Crystal, Space group, Method, Bulk resistivity at room temperature [μΩ-cm]
HfTi2NbN4, "P-6m2, hexagonal", DFT (PBEsol), 34.1